Calculated properties

compound; case; method; remark; result
non-crystalline InGaZnO₄ formed by cooling at 3 kelvin per picosecond; "O atom (bonded to 1 In and 3 Ga; 3.70 Å from the defect) at an O vacancy (charge +2; the missing O was bonded to 3 In and 1 Zn; nearest metals In at 2.2 Å, In at 2.3 Å, In at 2.6 Å, Zn at 2.7 Å and Ga at 3.1 Å)"; r²SCAN; "not checked against measurements; a learned potential made the glass; without the cell's charged background, about 0.2 eV higher per unit of positive charge; with the core hole its sign may differ"; "initial-state O 1s binding-energy shift (relative to its element's mean in the defect-free film) -0.04 eV; initial-state O 1s binding-energy shift (relative to the same atom without the defect) 0.21 eV"
cyclo[C(CHCH3)CHCHCHCH] adsorbed on Ir(111); -; RPBE//rev-vdW-DF2; the same calculation in rev-vdW-DF2 missed its lab check; "adsorption energy (negative if bound) -1.67 eV; formation energy (against CH4(g) and H2(g)) 7.36 eV"